Simulation summary

1. polar orthorhombic (Pca21) ZrO2 with Sc on 6.25% of the cation sites and compensating vacancies on 1.56% of the O sites, (111) film at -3% biaxial strain, one quasi-random Zr30Sc2O63 cell, single domain, axis 1 the long one and 3 along the polarization as counted from fluorite: r2SCAN+rVV10 (remark: not checked against measurements) elastic constant C11 418 GPa, elastic constant C22 395 GPa, elastic constant C33 376 GPa, elastic constant C23 135 GPa, elastic constant C13 146 GPa, elastic constant C12 190 GPa
2. GaN (wurtzite), Zn content 16.7% and Ge content 16.7% of cation sites, stress-free, one quasi-random Ga32Zn8Ge8N48 cell, single domain: HSE06 (remark: not checked against measurements) elastic constant C11 345 GPa, elastic constant C12 127 GPa, elastic constant C13 94 GPa, elastic constant C33 377 GPa, elastic constant C44 94 GPa
3. wurtzite GaN with Gd on 8.33% of the cation sites, (0001) film at +2% biaxial strain, one quasi-random Ga44Gd4N48 cell, single domain: PBEsol (remark: not checked against measurements) elastic constant C11 275 GPa, elastic constant C12 103 GPa, elastic constant C13 93 GPa, elastic constant C33 287 GPa, elastic constant C44 85 GPa
4. polar o-ZrO2 co-doped on the cation sublattice with Sr (3.12%) and W (3.12%), stress-free, one quasi-random Zr30SrWO64 cell, single domain, axis 1 the long one and 3 along the polarization as counted from fluorite: LDA (remark: not checked against measurements) elastic constant C11 373 GPa, elastic constant C22 378 GPa, elastic constant C33 351 GPa, elastic constant C23 130 GPa, elastic constant C13 120 GPa, elastic constant C12 155 GPa
5. polar orthorhombic (Pca21) Hf0.5Zr0.5O2 with Gd on 12.5% of the cation sites and Nb on 12.5% of the cation sites, stress-free, one quasi-random Hf12Zr12Gd4Nb4O64 cell, single domain, axis 1 the long one and 3 along the polarization as counted from fluorite: r2SCAN (remark: not checked against measurements) elastic constant C11 278 GPa, elastic constant C22 359 GPa, elastic constant C33 351 GPa, elastic constant C23 113 GPa, elastic constant C13 76 GPa, elastic constant C12 102 GPa
6. polar orthorhombic (Pca21) HfO2, (111) film at 0% biaxial strain, single domain, axis 1 the long one and 3 along the polarization as counted from fluorite: LDA (remark: not checked against measurements) elastic constant C11 434 GPa, elastic constant C22 420 GPa, elastic constant C33 404 GPa, elastic constant C23 141 GPa, elastic constant C13 136 GPa, elastic constant C12 174 GPa
7. polar orthorhombic (Pca21) Hf0.5Zr0.5O2 with Sr on 3.12% of the cation sites and compensating vacancies on 1.56% of the O sites, (001) film at 0% biaxial strain, one quasi-random Zr16Hf15SrO63 cell, single domain, axis 1 the long one and 3 along the polarization as counted from fluorite: r2SCAN+rVV10 (remark: not checked against measurements) elastic constant C11 375 GPa, elastic constant C22 377 GPa, elastic constant C33 373 GPa, elastic constant C23 123 GPa, elastic constant C13 114 GPa, elastic constant C12 145 GPa
8. wurtzite AlN with La on 33.3% of the cation sites, (0001) film at +2% biaxial strain, one quasi-random Al32La16N48 cell, single domain: LDA (remark: not checked against measurements) elastic constant C11 182 GPa, elastic constant C12 103 GPa, elastic constant C13 102 GPa, elastic constant C33 223 GPa, elastic constant C44 47 GPa
9. Al0.67Sc0.33N (wurtzite), Si content 6.25% of cation sites, compensating cation vacancies 2.08% of cation sites, stress-free, one quasi-random Al28Sc16Si3N48 cell, single domain: r2SCAN+rVV10 (remark: not checked against measurements) elastic constant C11 304 GPa, elastic constant C12 144 GPa, elastic constant C13 125 GPa, elastic constant C33 204 GPa, elastic constant C44 93 GPa
10. ZnO (wurtzite), Li content 16.7% and B content 16.7% of cation sites, stress-free, one quasi-random Zn32Li8B8O48 cell, single domain: PBEsol (remark: not checked against measurements) elastic constant C11 153 GPa, elastic constant C12 77 GPa, elastic constant C13 69 GPa, elastic constant C33 148 GPa, elastic constant C44 35 GPa
11. polar orthorhombic (Pca21) HfO2 with Zr on 75% of the cation sites, stress-free, one quasi-random Zr24Hf8O64 cell, single domain, axis 1 the long one and 3 along the polarization as counted from fluorite: r2SCAN+rVV10 (remark: not checked against measurements) elastic constant C11 388 GPa, elastic constant C22 397 GPa, elastic constant C33 383 GPa, elastic constant C23 129 GPa, elastic constant C13 113 GPa, elastic constant C12 151 GPa
12. wurtzite Al0.75Sc0.25N doped with 8.33% Y on the cation sites, (0001) film at +2% biaxial strain, one quasi-random Al32Sc12Y4N48 cell, single domain: LDA (remark: not checked against measurements) elastic constant C11 277 GPa, elastic constant C12 143 GPa, elastic constant C13 133 GPa, elastic constant C33 168 GPa, elastic constant C44 109 GPa
13. polar orthorhombic (Pca21) HfO2 with Sc on 6.25% of the cation sites and compensating vacancies on 1.56% of the O sites, (001) film at +2% biaxial strain, one quasi-random Hf30Sc2O63 cell, single domain, axis 1 the long one and 3 along the polarization as counted from fluorite: r2SCAN (remark: not checked against measurements) elastic constant C11 226 GPa, elastic constant C22 368 GPa, elastic constant C33 365 GPa, elastic constant C23 107 GPa, elastic constant C13 60 GPa, elastic constant C12 65 GPa
14. wurtzite ZnO with Li on 25% of the cation sites and Sc on 25% of the cation sites, stress-free, one quasi-random Zn24Li12Sc12O48 cell, single domain: r2SCAN (remark: not checked against measurements) elastic constant C11 149 GPa, elastic constant C12 97 GPa, elastic constant C13 95 GPa, elastic constant C33 101 GPa, elastic constant C44 52 GPa
15. AlN (wurtzite), Mg content 16.7% and Ti content 16.7% of cation sites, (0001) film at +1% biaxial strain, one quasi-random Al32Mg8Ti8N48 cell, single domain: r2SCAN (remark: not checked against measurements) elastic constant C11 318 GPa, elastic constant C12 127 GPa, elastic constant C13 117 GPa, elastic constant C33 230 GPa, elastic constant C44 108 GPa
16. boron-doped wurtzite AlN, 25% of cation sites, column-ordered along the c direction, stress-free, Al36B12N48 cell, single domain: r2SCAN (remark: not checked against measurements) elastic constant C11 455 GPa, elastic constant C12 152 GPa, elastic constant C13 127 GPa, elastic constant C33 380 GPa, elastic constant C44 147 GPa
17. wurtzite Al0.67Sc0.33N with Ga on 8.33% of the cation sites, (0001) film at 0% biaxial strain, one quasi-random Al28Sc16Ga4N48 cell, single domain: r2SCAN (remark: not checked against measurements) elastic constant C11 308 GPa, elastic constant C12 147 GPa, elastic constant C13 130 GPa, elastic constant C33 215 GPa, elastic constant C44 99 GPa
18. W-doped polar orthorhombic (Pca2_1) Hf0.5Zr0.5O2 with W on 6.25% of the cation sites and compensating vacancies on 3.12% of the cation sites, stress-free, one quasi-random Zr15Hf14W2O64 cell, single domain, axis 1 the long one and 3 along the polarization as counted from fluorite: r2SCAN+rVV10 (remark: not checked against measurements) elastic constant C11 325 GPa, elastic constant C22 358 GPa, elastic constant C33 343 GPa, elastic constant C23 115 GPa, elastic constant C13 89 GPa, elastic constant C12 125 GPa
19. wurtzite Al0.75Sc0.25N doped with 16.7% Y on the cation sites, stress-free, one quasi-random Al28Sc12Y8N48 cell, single domain: r2SCAN (remark: not checked against measurements) elastic constant C11 263 GPa, elastic constant C12 141 GPa, elastic constant C13 126 GPa, elastic constant C33 195 GPa, elastic constant C44 90 GPa
20. polar orthorhombic (Pca21) HfO2 with Te on 12.5% of the cation sites, stress-free, one quasi-random Hf28Te4O64 cell, single domain, axis 1 the long one and 3 along the polarization as counted from fluorite: LDA (remark: not checked against measurements) elastic constant C11 389 GPa, elastic constant C22 374 GPa, elastic constant C33 370 GPa, elastic constant C23 134 GPa, elastic constant C13 131 GPa, elastic constant C12 169 GPa
21. AlN (wurtzite), Sr content 25% and Zr content 25% of cation sites, stress-free, one quasi-random Al24Sr12Zr12N48 cell, single domain: PBEsol (remark: not checked against measurements) elastic constant C11 195 GPa, elastic constant C12 111 GPa, elastic constant C13 95 GPa, elastic constant C33 129 GPa, elastic constant C44 60 GPa
22. wurtzite Al0.67Sc0.33N with Hf on 4.17% of the cation sites and C on 4.17% of the anion sites, stress-free, one quasi-random Al30Sc16Hf2C2N46 cell, single domain: LDA (remark: not checked against measurements) elastic constant C11 305 GPa, elastic constant C12 166 GPa, elastic constant C13 141 GPa, elastic constant C33 171 GPa, elastic constant C44 109 GPa
23. wurtzite AlN with Mg on 8.33% of the cation sites and O on 8.33% of the anion sites, stress-free, one quasi-random Al44Mg4N44O4 cell, single domain: r2SCAN (remark: not checked against measurements) elastic constant C11 379 GPa, elastic constant C12 134 GPa, elastic constant C13 106 GPa, elastic constant C33 347 GPa, elastic constant C44 115 GPa
24. wurtzite ZnO doped with 8.33% Be on the cation sites, (0001) film at 0% biaxial strain, one quasi-random Zn44Be4O48 cell, single domain: r2SCAN (remark: not checked against measurements) elastic constant C11 219 GPa, elastic constant C12 128 GPa, elastic constant C13 113 GPa, elastic constant C33 232 GPa, elastic constant C44 43 GPa
25. wurtzite Al0.75Sc0.25N with Ga on 8.33% of the cation sites, (0001) film at +1% biaxial strain, one quasi-random Al32Sc12Ga4N48 cell, single domain: r2SCAN+rVV10 (remark: not checked against measurements) elastic constant C11 317 GPa, elastic constant C12 139 GPa, elastic constant C13 126 GPa, elastic constant C33 231 GPa, elastic constant C44 109 GPa
26. polar orthorhombic (Pca21) HfO2 with Y on 6.25% of the cation sites and compensating vacancies on 1.56% of the O sites, (001) film at -3% biaxial strain, one quasi-random Hf30Y2O63 cell, single domain, axis 1 the long one and 3 along the polarization as counted from fluorite: r2SCAN+rVV10 (remark: not checked against measurements) elastic constant C11 476 GPa, elastic constant C22 403 GPa, elastic constant C33 441 GPa, elastic constant C23 161 GPa, elastic constant C13 156 GPa, elastic constant C12 222 GPa
27. GaN (wurtzite), Be content 25% and Hf content 25% of cation sites, stress-free, one quasi-random Ga24Be12Hf12N48 cell, single domain: r2SCAN (remark: not checked against measurements) elastic constant C11 260 GPa, elastic constant C12 127 GPa, elastic constant C13 114 GPa, elastic constant C33 253 GPa, elastic constant C44 89 GPa
28. wurtzite GaN doped with 33.3% Y on the cation sites, (0001) film at -3% biaxial strain, one quasi-random Ga32Y16N48 cell, single domain: PBEsol (remark: not checked against measurements) elastic constant C11 226 GPa, elastic constant C12 125 GPa, elastic constant C13 121 GPa, elastic constant C33 252 GPa, elastic constant C44 39 GPa
29. polar orthorhombic (Pca21) ZrO2 with Zn on 3.12% of the cation sites and compensating vacancies on 1.56% of the O sites, stress-free, one quasi-random Zr31ZnO63 cell, single domain, axis 1 the long one and 3 along the polarization as counted from fluorite: PBEsol (remark: not checked against measurements) elastic constant C11 340 GPa, elastic constant C22 358 GPa, elastic constant C33 358 GPa, elastic constant C23 123 GPa, elastic constant C13 108 GPa, elastic constant C12 134 GPa
30. polar orthorhombic (Pca21) Hf0.5Zr0.5O2 with Se on 3.12% of the anion sites, stress-free, one quasi-random Hf16Zr16O62Se2 cell, single domain, axis 1 the long one and 3 along the polarization as counted from fluorite: LDA (remark: not checked against measurements) elastic constant C11 382 GPa, elastic constant C22 347 GPa, elastic constant C33 338 GPa, elastic constant C23 131 GPa, elastic constant C13 126 GPa, elastic constant C12 187 GPa
31. wurtzite GaN with Sc on 8.33% of the cation sites, (0001) film at +2% biaxial strain, one quasi-random Ga44Sc4N48 cell, single domain: LDA (remark: not checked against measurements) elastic constant C11 311 GPa, elastic constant C12 114 GPa, elastic constant C13 102 GPa, elastic constant C33 314 GPa, elastic constant C44 93 GPa
32. wurtzite GaN doped with 16.7% In on the cation sites, stress-free, one quasi-random Ga40In8N48 cell, single domain: r2SCAN+rVV10 (remark: not checked against measurements) elastic constant C11 332 GPa, elastic constant C12 133 GPa, elastic constant C13 100 GPa, elastic constant C33 362 GPa, elastic constant C44 86 GPa